Calculated properties

With r2SCAN, we obtain for Fe2TiGa (space group #123) a theoretical E_gap of 0.00 eV.

Calculations on CaScMg4 (space group #12) with r2SCAN yield a reflectivity (450 nm) of 61 %, a reflectivity (550 nm) of 66 %, a reflectivity (633 nm) of 64 % and a reflectivity (650 nm) of 63 %.

Calculations on Hf(HPO3)2 (space group #164) with r2SCAN + spin-orbit coupling yield a bandgap (r2SCAN, SOC included) of 5.46 eV.

With r2SCAN+rVV10, we obtain for C30H40CoN6 (space group #2) a mean N Bader volume of 17.3 Å3, a mean H Bader volume of 6.4 Å3, a mean Co Bader volume of 12.6 Å3 and a mean C Bader volume of 9.9 Å3.

Calculations on Sc4FeCu3 (space group #123) with r2SCAN yield a scandium 3d occupation number per atom of 2.0, a scandium 3d band centre (filled states only, Fermi level at zero) of -1.77 eV, an iron 3d occupation number per atom of 6.8, an iron 3d band centre (filled states only, Fermi level at zero) of -1.94 eV, a copper 3d occupation number per atom of 9.7 and a copper 3d band centre (filled states only, Fermi level at zero) of -3.35 eV.

With r2SCAN, we obtain for Mg3Au4Al (space group #123) (remark: metallic, and in good metals electrons carry most of the heat) a Wiedemann–Franz electronic thermal conductivity at 300 K of 80 W/(m·K), a ratio of bulk modulus to shear modulus of 3.05, a longitudinal sound velocity of 3.69 km/s, a speed of sound (transverse waves) of 1.77 km/s, an average sound velocity of 1.99 km/s, a Debye temperature of 230 K and a glass limit of κ_lat of 0.61 W/(m·K).

Calculations on LaFe6Ga6 (space group #71) with r2SCAN yield a net magnetization of 1.08 μ_B/atom.

Calculations on wurtzite-derived MgGeN2 with r2SCAN yield a Vzz at the Mg nucleus of -0.74 ×10²¹ V/m², an EFG asymmetry parameter η at the Mg site of 0.75, a magnitude of the Mg quadrupole coupling constant of 3.54 MHz, a highest Mg NQR frequency of 0.977 MHz, a Vzz at the Ge nucleus of 0.63 ×10²¹ V/m² and an EFG asymmetry parameter η at the Ge site of 0.54.

Calculations on Ti3PdPt2In2Al (space group Amm2) with r2SCAN yield an orbital-resolved DOS at EF for Ti 3d (eV⁻¹ per Ti atom) of 0.34, an orbital-resolved DOS at EF for Pd 4d (eV⁻¹ per Pd atom) of 0.051, an orbital-resolved DOS at EF for Pt 5d (eV⁻¹ per Pt atom) of 0.20, an orbital-resolved DOS at EF for In 5s (eV⁻¹ per In atom) of 0.012, an orbital-resolved DOS at EF for In 5p (eV⁻¹ per In atom) of 0.050 and an orbital-resolved DOS at EF for Al 3p (eV⁻¹ per Al atom) of 0.057.

Calculations on CaCo3O(PO4)3 (space group #11) with r2SCAN+U yield an E_form of -2.15 eV atom⁻¹.

Calculations on Nd3Ni6Si2 (space group Im-3m) with r2SCAN yield an elastic shear modulus of 60.5 GPa, a modulus of elasticity in tension of 154 GPa, a Poisson's ratio of 0.27, a crystallographic density Dx of 7.95 g/cm3, a bulk modulus B of 114 GPa and a universal anisotropy of 0.21.

Calculations on Na4Y3ScO8 (space group #166) with r2SCAN shifted to the HSE06 gap yield a direct absorption onset at α = 1 μm⁻¹ of 6.21 eV, a theoretical onset–gap separation (E_onset − E_gap) of 0.33 eV, a direct absorption onset at α = 10 μm⁻¹ of 6.40 eV, a direct contribution to the absorption coefficient at 589 nm of 0.00 per μm and an ideal PCE at 0.5 μm absorber thickness (direct transitions only) of 0.0 %.

With r2SCAN+rVV10, we obtain for UO2Br2·3H2O (space group #14) an energy separation to the next conduction band of 0.00 eV, a hole effective mass mp* of 42 mₑ, a hole DOS mass mdh of 20 mₑ, an effective density of states in the valence band at 300 K of 2.3e+21 cm^-3 and an energy separation between the two highest valence bands of 0.00 eV.

Calculations on MnVO4 (space group #8) with r2SCAN+U yield a Curie–Weiss temperature of 102 K.

Calculations on InNbF6 (space group #166) with r2SCAN yield a Vzz at the In nucleus of 2.15 ×10²¹ V/m², an EFG asymmetry parameter η at the In site of 0.00, a magnitude of the In quadrupole coupling constant of 40.2 MHz, a highest In NQR frequency of 6.70 MHz, a Vzz at the Nb nucleus of -1.90 ×10²¹ V/m² and an EFG asymmetry parameter η at the Nb site of 0.00.

Calculations on Ba2MgReN4 (space group P21/m) with r2SCAN yield a ħω_p (intraband, unscreened) of 2.19 eV, a lowest unscreened intraband plasma energy over electric-field directions of 1.59 eV, an energy of the lowest plasmon mode of 10.99 eV, a solar absorptivity of the opaque material of 77 %, a visible transmittance T_vis at a film thickness of 10 nm of 87 % and a hyperbolic bandwidth of 0.00 eV.